Computed values

We ran GGA-PBE on C2SiW in P63mc (remark: without LO-TO splitting) and found that its top optical phonon is 760 cm-1.